Computed values

crystal & space group & system & theory & remark & result \\
\hline
Ta2CSeTe & P3m1 & P substituting for C, 1 in 7 & DFT-LDA & - & DOS near E$_F$ (about ±0.4 eV) 0.259 states/eV per atom \\
trigonal Pt$_5$SSe$_5$Te$_4$ & P3m1, No. 156 & substitutional Bi on the Se site (BiSe) (site 2 of 5), 1 in 15 & rev-vdW-DF2 & doubtful: it includes the strain energy of another functional's geometry & ΔE$_{sub}$ 0.02 eV \\